Simulation summary

Task: estimate the r2SCAN result for orthorhombic InSc2B2N5 in Immm.
Answer: calculated band-gap energy 0.00 eV

Q: What does vdW-DF-C09 give for tetragonal SnZrPbSrO6 in I-4?
A: The calculated band-gap energy is 3.30 eV.